crystal, system, theory, remark, result
polar orthorhombic (Pca21) ZrO2 with Se on 6.25% of the anion sites, "Zr32O60Se4 supercell, zero stress", r²SCAN+rVV10, -, "average low-frequency dielectric constant at constant strain 28.7; static dielectric constant along the long a axis at fixed strain 24.8; εb at fixed strain (static) 27.2; static dielectric tensor component ε33 at fixed strain, with 3 along the polar axis c 34.0"
Ti(OiPr)4 adsorbed on amorphous InGaZnO4 with 6.9 OH per nm², "non-dissociative adsorption, θ = 0.43 nm⁻²", RPBE-D3//r²SCAN+rVV10, "not checked against measurements; partly dissociated, with a bond stretched by over 18%; one small patch, and a learned potential made the glass; the surface is metastable, as it has a lower form; a bond of the surface opens", "energy of adsorption, negative when adsorption is favorable -2.36 eV"
second transition state (TS2) for breaking the Si-N bond of the Si3N4 model cluster Si(NH2)F2-N(SiH3)2 with H3PO4 in water, "3 further explicit waters, etchant at 1 mol/L, associative path; at this point: 2 H transfers", B3LYP-D4/C-PCM, -, d(Si–N) for the bond to the leaving group 1.740 Å; imaginary-mode frequency νi (magnitude) 603 cm^-1
a Ga dangling bond (backed by two As and one O) near the interface of Al2O3 on cation-terminated In0.5Ga0.5As(001), "0.5 Å into the In0.5Ga0.5As from interface 2, the lower cation-terminated (001) face of In0.5Ga0.5As against Al2O3, total charge +1, reaction: Ga-H → bare Ga + H in a nearby bond", HISS, one path at one site in one model; the bonds that change differ from those named; an end point may not be fully relaxed; not checked against measurements, energy of the transition state relative to the neutral passivated site alone and a hole at the valence edge of In0.5Ga0.5As 1.10 eV
"ionizing electron–As(OH)2 collision in the gas phase that yields the As(OH) cation, a neutral OH fragment and 2 free electrons", -, ωB97M-V//ωB97X-D3(BJ), not checked against measurements, thermochemical threshold Eth(0 K) 11.86 eV
bare TiN(100), "H2O adsorbed on a full inhibitor layer of acetic acid (bound by AcOH → C2H3O2* + ½ H2; 5.6 per nm²), 1.78 nm² cell", transition-state theory on optB88-vdW//r²SCAN+rVV10, r2SCAN+rVV10 missed its lab check on layers' densities and losses, Arrhenius activation energy of molecular desorption at 250 °C 0.59 eV; log10 of the first-order rate constant for molecular desorption in s⁻¹ at 150 °C 8.7; log10 of the first-order rate constant for molecular desorption in s⁻¹ at 250 °C 10.0; log10 of the first-order rate constant for molecular desorption in s⁻¹ at 350 °C 10.9; log10 of the first-order rate constant for molecular desorption in s⁻¹ at 450 °C 11.6
"SrHfO3 (perovskite, 8 f.u. cell, 2 Ba in place of Sr)", "single SQS, zero stress, space group P21/m", DD-PBE0 on r²SCAN+rVV10 geometries, not checked against measurements, computed electronic band gap 6.10 eV
gas-phase dissociative ionization e⁻ + V(vinyl)Cl3 → VCl3 + C2H3⁺ + 2 e⁻, -, ωB97M-V//ωB97X-D3(BJ), "not checked against measurements; unsure, as CCSD(T) disagrees", thermochemical threshold Eth(0 K) 10.42 eV
surface reaction cyclo[CCCH2CH2CCHCH2CH](ads) → cyclo[CCCH2CH2CCCH2CH](ads) + H(ads) on Ir(111), -, r²SCAN+rVV10//rev-vdW-DF2, not checked against measurements, ΔE of reaction with adsorbates at infinite separation -0.18 eV
gaseous Zn(O2CH), name: (formato)zinc, PBE0-D3(BJ)//ωB97X-D3(BJ), not checked against measurements, VIE 8.51 eV; adiabatic ionization energy 8.33 eV; vertical electron affinity 1.39 eV; EA_ad (rearranged anion structure) 1.90 eV; vertical detachment energy of the rearranged anion 2.53 eV
Ir_Ta in a-Ru37Ta37N26, averaged over the different sites, PBEsol on r²SCAN geometries, not checked against measurements; a learned potential made the glass; some hops differ from the host atom's; only 2 sites gave a value; sites were chosen for an easy hop of the host's atom, "defect-pair binding energy with a neighbouring V_Ta (positive: attractive, negative: repulsive) -0.33 eV; vacancy-hop activation energy relative to Ta self-diffusion (migration barrier difference minus binding energy) -0.57 eV"
Cu at the Mo(001)/TiN(001) coincidence interface, "site of lowest segregation energy, one solute atom per 0.79 nm², near-coincidence match of 8:9 surface cells, in-plane rotation 45°, misfit accommodated by straining TiN -0.7% and -0.7%", r2SCAN, "an idealized interface, with no sites tried inside the TiN", shortest Cu-Ti distance from the solute 2.55 Å; shortest Cu-Mo distance from the solute 2.63 Å; shortest Cu-N distance from the solute 3.40 Å; q_Bader of the Cu solute -0.76 e; Voronoi polyhedral volume of the Cu solute atom 15.1 Å^3
polar orthorhombic (Pca21) HfO2 with Sb on 18.8% of the cation sites and compensating vacancies on 4.69% of the O sites, "stress-free, one quasi-random Hf26Sb6O61 cell, uniform polarization reversal with the polar and spacer layers swapping roles", r2SCAN, the same calculation in r2SCAN+rVV10 missed its lab check; another path to the same state is lower; real films switch at far lower fields, "intrinsic coercive field from the maximum slope of the switching path, forward 9.8 MV/cm; intrinsic coercive field for backward switching, from the steepest slope of the energy path 2.5 MV/cm"
reaction [Cu(H2O)6]²⁺ + CH3S⁻ ⇌ [Cu(CH3S)(H2O)4]⁺ + 2 H2O in aqueous solution, "ligand, in any protonation state: methanethiolate", ωB97M-V/C-PCM//B3LYP-D4 with no outer waters, the same calculation in ωB97M-V/SMD missed its lab check, log10 K_assoc at T = 25 °C 18.3
gaseous Mo(MeCp)⁻, "septet, anion of: (methylcyclopentadienyl)molybdenum", r²SCAN-D4//ωB97X-D3(BJ), "the singlet is spin-contaminated, so the true gap may differ much", electronic energy of the singlet relative to the septet 0.86 eV
Pt(111) with one Pt atom 2.3 Å below the surface replaced by I, -, RPBE on rescaled rev-vdW-DF2 geometries, the same calculation in rev-vdW-DF2 missed its lab check on pure metals, "substitutional formation energy E_f (μ_I from gaseous HI minus 1/2 H2, μ_Pt from bulk solid Pt) 2.07 eV; ΔE_seg (this site minus the equivalent site at 4.6 Å depth) -0.51 eV"